tetragonal CrSeF [No. 87]
functional: PBE
mean atomic volume: 17.9 A^3/atom

NaGaTeSe [I212121]
functional: HSEsol
ΔE_f: -0.82 eV atom⁻¹

triclinic Tl3HgTeO5 [No. 2]
functional: r2SCAN+rVV10
calculated E_g (direct): 1.86 eV

orthorhombic Si2P2Se [No. 36]
functional: HSE06
calculated E_g (direct): 2.36 eV